1. Si, Al–vacancy pair (V_Si–Al_Si), charge -1, spin 1, about D3d symmetry, nucleus: Si with 4 Si at 2.35 to 2.36 Å, 3.96 Å from the atom with the most spin, mean of 12 alike: r2SCAN on HSE06 geometries (remark: the ground state is unsure; the isotropic part lacks core polarization) isotropic ²⁹Si hyperfine coupling a -5.17 MHz, axial ²⁹Si hyperfine coupling b (A∥ = a + 2b) -1.46 MHz